Simulation summary

formula & space group & system & method & remark & result \\
\hline
a-In–Ga–Zn–O with cation ratio In:Ga:Zn = 3:1:2 & - & Zn atom (with a share of the trapped electrons; neighbours O at 1.99, 2.03 and 2.07 Å; nearest metal Ga at 2.49 Å; 1.48 Å from the defect) at an O vacancy with one H 3.6 Å away (charge -1; as H on metal; the missing O was bonded to 3 In and 1 Ga; the metals nearest to the vacant site are Zn at 1.5 Å, Ga at 1.6 Å, In at 2.5 Å, Zn at 2.8 Å and Zn at 3.5 Å) & r2SCAN ΔSCF & not checked against measurements; a learned potential made the glass; it may ionize in a larger cell; metals trap two of the electrons, and in HSE06 such forms are almost never as stable as charge +1; without the cell's charged background, about 0.2 eV higher per unit of positive charge & Zn 2p core-level binding energy shift relative to the Zn average in the defect-free film -0.05 eV \\
RhSi & Pnma & Li migration by the vacancy mechanism, on Si's site, paired with a vacancy of Si, axes b < a < c & RPBE on r2SCAN geometries & not checked against measurements; activation energies built on it missed their lab check & migration barrier E$_{m}$ (∥ [010]) 0.66 eV; upper bound on the 3D migration barrier 1.54 eV; energy of the highest solute–vacancy exchange transition state above the lowest-energy solute–vacancy pair 0.28 eV \\